Computed values

Compound  Theory  Heat of reaction at 298 K (ΔH) [eV]
net ALD reaction MoCl4(g) + 2/3 Al(CH3)3(g) → Mo(s) + 2 CH3Cl(g) + 2/3 AlCl3(g)  CCSD(T) with measured sublimation enthalpies  -2.11